| formula | system | method | remark | result |
|---|---|---|---|---|
| a 6-atom Ru cluster on α-cristobalite SiO2(101) with 4.9 NH2 per nm² | lowest form found, unreacted with the surface | PBEsol | the same calculation in r2SCAN+rVV10 missed its lab check; an atom lies within the surface; may include a change of the surface itself; rests on an intact structure that is metastable against reacting with the surface; a cluster reacted with the surface in this method; the flat form may be barely stable, or a saddle; the surface is metastable, as it has a lower form; the flat form isn't level | E$_{frag}$ (4 + 2 atoms, fragments adsorbed) 4.87 eV; E$_{frag}$ (3 + 3 atoms, fragments adsorbed) 5.07 eV |
| a 6-atom Ag cluster on Mo(110), with half a layer of O in threefold hollows (2×1) | lowest form found, unreacted with the surface | RPBE | the same calculation in r2SCAN+rVV10 missed its lab check; a larger cell may hold a lower, longer shape; rests on an intact structure that is metastable against reacting with the surface | E$_{frag}$ (4 + 2 atoms, fragments adsorbed) -0.13 eV |